DFT results

According to PBEsol, the band of the O-H stretch of OH bonded to Si (one mode per cell) at the reacting site after the step O-H* + O-SiMe2(NMe2)* → (O)2SiMe2* + HNMe2 (earlier: SiMe2(NMe2)2 binds at O-H and loses NMe2 as HNMe2) on amorphous SiO2 with 4.1 OH per nm² (1.5 nm² cell) (remark: not checked against measurements; one small patch, and a learned potential made the glass; the product may have lower forms) has an out-of-plane IR intensity per cell of 52 km/mol. At the rev-vdW-DF2 level, the band of the Si-H stretch of SiH bonded to three Si (2 modes per cell) at the reacting site after the step SiH2Cl2(g) → SiH2Cl* + Cl* (at two bonded surface atoms (bare Ge and bare Ge)) on otherwise hydrogen-terminated Si(110) surface (cell area 1.3 nm²) (remark: not checked against measurements; the product may have lower forms) shows an out-of-plane IR intensity per cell of 8.3 km/mol.